First-principles data

Formula  System  Functional  Remark  Result
thermal ALD of NiSi on Ni/Si-terminated NiSi(111) from Ni(dmap)2, then SiCl4, then H2  doses: 10 Pa for 2 s then 100 Pa for 10 s then 100 Pa for 10 s, with 5 s purges, dmap: 1-dimethylamino-2-propoxide  a mean-field microkinetic model on optB88-vdW//rev-vdW-DF2 (worse than guessing on published processes)  this model missed its lab check; the precursor already loosens a ligand as it lands; the model has no sink for the precursor's carbon, so any that stays limits growth; saturation is unsure, as dense layers rebuild the surface; no growth of NiSi, with solid C favoured; that may be false, as this functional puts deposition too far uphill; not yet steady  net number of Ni atoms deposited per unit area per cycle at 200 °C 0.0085 atoms/nm²; net number of Si atoms deposited per unit area per cycle at 200 °C 0.00 atoms/nm²
thermal ALD of Ni2Si on Ni-terminated δ-Ni2Si(100) (axes b < a < c) from Ni(iPr-dad)2, then SiH2I2  doses: 10 Pa for 2 s then 100 Pa for 10 s, with 5 s purges, iPr-dad: 1,4-diisopropyl-1,4-diazabutadiene  a mean-field microkinetic model on r2SCAN+rVV10//rev-vdW-DF2 (worse than guessing on published processes)  this model missed its lab check; growth from the precursor alone may be false; the model has no sink for the precursor's carbon, so any that stays limits growth; some by-products' volatility is assumed; saturation is unsure, as dense layers rebuild the surface; unlimited, CVD-like growth from an endless supply of gas, off the film's composition, with solid C favoured; the precursor alone deposits more if its residues can form a compound; may be a numerical spike  net number of Ni atoms deposited per unit area per cycle at 300 °C 2.6 atoms/nm²; net number of Si atoms deposited per unit area per cycle at 300 °C 5.2 atoms/nm²
thermal ALD of NiSi2 on Si-terminated NiSi2(111) from Ni(tmeda)Cl2, then Si3H8  doses: 10 Pa for 2 s then 100 Pa for 10 s, with 5 s purges, tmeda: tetramethylethylenediamine  a mean-field microkinetic model on rev-vdW-DF2 (worse than guessing on published processes)  this model missed its lab check; growth from the precursor alone may be false; the model has no sink for the precursor's carbon, so any that stays limits growth; some by-products' volatility is assumed; saturation is unsure, as dense layers rebuild the surface; no growth of NiSi2; that may be false, as this functional puts deposition too far uphill  net number of Ni atoms deposited per unit area per cycle at 100 °C 0.094 atoms/nm²; net number of Si atoms deposited per unit area per cycle at 100 °C 0.089 atoms/nm²